First-principles data

Crystal  Space group  System  Functional  Electronic density of states near the Fermi level (within about 0.2 eV) [states/eV per atom]  Strain-induced change in total energy [meV per atom]  Average in-plane stress (tensile positive) [GPa]
1T'-TaTe2  C2/m  +3% biaxial strain in the (100) plane, other dimensions held  rev-vdW-DF2  0.418  14.57  2.724